formula & symmetry & system & method & remark & result \\
\hline
NbSSe & - & sheet & LDA & - & density of states N(E) averaged over approximately E_F ± 0.2 eV 0.900 states/eV per atom \\
Ge3Sn & C2/m & - & LDA & - & density of states N(E) averaged over approximately E_F ± 0.2 eV 0.083 states/eV per atom \\
TiBiFe2O6 & R3 & - & rSCAN & - & density of states N(E) averaged over approximately E_F ± 0.2 eV 0.701 states/eV per atom; highest spin magnetic moment among all atomic sites 3.780 μB \\
ScVSi2 & Pmc2_1 & +3% uniaxial strain along [001] & PBEsol & - & density of states N(E) averaged over approximately E_F ± 0.2 eV 0.400 states/eV per atom; strain-induced change in total energy 5.620 meV/atom; applied uniaxial stress (σ > 0 for tension) 3.948 GPa \\
AgHP2O6 & R32 & - & PBEsol & doubtful & density of states N(E) averaged over approximately E_F ± 0.2 eV 0.104 states/eV per atom \\
Li4Au2GePb & R3m & - & PBE & - & density of states N(E) averaged over approximately E_F ± 0.2 eV 0.257 states/eV per atom \\
PdCoOS & R3m & -1% biaxial strain in the (11-20) plane & PBEsol & doubtful & density of states N(E) averaged over approximately E_F ± 0.2 eV 0.372 states/eV per atom \\
bct elemental tin & I4/mmm & - & LDA & - & density of states N(E) averaged over approximately E_F ± 0.2 eV 0.545 states/eV per atom; average band velocity magnitude at E_F 14.90 10⁵ m/s \\
Hf2ZrTi2N5 & Imm2 & - & revTPSS & - & density of states N(E) averaged over approximately E_F ± 0.2 eV 0.342 states/eV per atom \\
ZrRe2O8 & - & sheet & revPBE & - & density of states N(E) averaged over approximately E_F ± 0.2 eV 0.412 states/eV per atom \\
Re2S3Se & Pm & - & PBE+D3(BJ) & - & density of states N(E) averaged over approximately E_F ± 0.2 eV 0.278 states/eV per atom \\
NiRu & P4/mmm & - & r2SCAN & - & density of states N(E) averaged over approximately E_F ± 0.2 eV 1.182 states/eV per atom; average band velocity magnitude at E_F 4.281 10⁵ m/s \\
InHF & F-43m & - & PBE & - & density of states N(E) averaged over approximately E_F ± 0.2 eV 0.562 states/eV per atom; average band velocity magnitude at E_F 3.234 10⁵ m/s \\
Ti2CrN3 & P-3m1 & - & PBE & - & density of states N(E) averaged over approximately E_F ± 0.2 eV 0.486 states/eV per atom; spin polarization near the Fermi level 12.68 %; highest spin magnetic moment among all atomic sites 2.279 μB \\
L12 PdAu3 & Pm-3m & +3% uniaxial strain along [001], other dimensions held & PBE+SOC & doubtful & density of states N(E) averaged over approximately E_F ± 0.2 eV 0.348 states/eV per atom \\
InGaSe2 & P4/mmm & - & r2SCAN & - & density of states N(E) averaged over approximately E_F ± 0.2 eV 0.370 states/eV per atom; average band velocity magnitude at E_F 8.258 10⁵ m/s \\
SnGeSe4 & P-3m1 & +2% biaxial strain in the (0001) plane, other dimensions held & PBE+D3(BJ) & - & density of states N(E) averaged over approximately E_F ± 0.2 eV 0.182 states/eV per atom; strain-induced change in total energy 7.787 meV/atom; half-trace of the in-plane stress tensor (compression negative) 2.556 GPa \\
CoPt3Al6 & P3m1 & +2.4% biaxial strain in the (0001) plane, other dimensions held & PBEsol & - & density of states N(E) averaged over approximately E_F ± 0.2 eV 0.346 states/eV per atom; strain-induced change in total energy 18.77 meV/atom; half-trace of the in-plane stress tensor (compression negative) 7.745 GPa \\
WPt & Pmma & on the lattice of WAg & r2SCAN & - & density of states N(E) averaged over approximately E_F ± 0.2 eV 0.528 states/eV per atom; average band velocity magnitude at E_F 4.871 10⁵ m/s \\
SbNbSe4 & P-6m2 & - & PBE & - & density of states N(E) averaged over approximately E_F ± 0.2 eV 0.711 states/eV per atom \\
InSn & P6_3/mmc & -1% biaxial strain in the (11-20) plane & PBE+D3(BJ) & doubtful & density of states N(E) averaged over approximately E_F ± 0.2 eV 0.567 states/eV per atom; average band velocity magnitude at E_F 10.49 10⁵ m/s; strain-induced change in total energy 0.748 meV/atom \\
SnGe & Pmma & +1.6% uniaxial strain along [100], other dimensions held & PBEsol & doubtful & density of states N(E) averaged over approximately E_F ± 0.2 eV 0.110 states/eV per atom \\
Ti2HfCN2 & Imm2 & - & LDA (VWN) & - & density of states N(E) averaged over approximately E_F ± 0.2 eV 0.363 states/eV per atom \\
ZrSiSe4 & P-4m2 & at 0.5 GPa & PBEsol & - & density of states N(E) averaged over approximately E_F ± 0.2 eV 0.181 states/eV per atom \\